First-principles data

r²SCAN gives Sr2LaRuO6 (P-1) an onset of strong absorption (10 per μm) of 2.485 eV, a reflectance at 589 nm of 21.72 %, a refractive index at 589 nm of 2.744, an extinction coefficient at 589 nm of 0.055, a refractive index at 193 nm of 2.227 and an extinction coefficient at 193 nm of 0.983.
HSE06+D3(BJ) gives SeO2 (P4_2/mbc) (at 3 gigapascals) an onset of strong absorption (10 per μm) of 5.359 eV, a reflectance at 589 nm of 12.27 %, a refractive index at 589 nm of 2.078, an extinction coefficient at 589 nm of 0.000, a refractive index at 193 nm of 2.924 and an extinction coefficient at 193 nm of 1.135. In experiments on SeO2 (P42/mbc) at ambient pressure, the refractive index is 1.76 (at 589 nm).
HSE06 predicts that Zn8SeTe7 (Pmm2) (sheared by +3.6% between the [100] and [001] axes) has an onset of strong absorption (10 per μm) of 3.203 eV, a reflectance at 589 nm of 24.49 %, a refractive index at 589 nm of 2.959, an extinction coefficient at 589 nm of 0.025 and a refractive index at 193 nm of 1.671.
HSE06 predicts that Ca2SnSe4 (Cmmm) has an onset of strong absorption (10 per μm) of 2.684 eV, a reflectance at 589 nm of 20.78 %, a refractive index at 589 nm of 2.663, an extinction coefficient at 589 nm of 0.173, a refractive index at 193 nm of 2.434 and an extinction coefficient at 193 nm of 1.991.